DFT results

Q: What does r2SCAN on HSE06 geometries give for a complex of a phosphorus substitutional on silicon and a hydrogen interstitial in β-Si$_3$N$_4$ [P6$_3$/m] (charge +1, spin 1/2, about C1 symmetry, nucleus: Si with 4 N at 1.73 to 1.74 Å, 2.66 Å from the atom with the most spin) (remark: this charge is never the stable one; the isotropic part lacks core polarization)?
A: The isotropic part of the ²⁹Si hyperfine tensor is -3.27 MHz and the ²⁹Si anisotropic HFCC A$_{aniso}$ (A∥ = A$_{iso}$ + 2A_aniso) is -0.51 MHz.